Simulation summary

| crystal | case | method | remark | ²⁷Al C_Q [MHz] | integrated spin magnetization in the atom's Voronoi volume [electrons] |
|---|---|---|---|---|---|
| w-aluminum nitride | pair made of a substitutional Hf impurity at the Al site and a substitutional Hf impurity at the Al site, charge 0, spin 1, about Cs symmetry, nucleus: Al with 4 N at 1.88 to 1.89 Å, 3.27 Å from the atom with the most spin, mean of 2 alike | r²SCAN on HSE06 geometries | the ground state is unsure | 1.63 | 0.009 |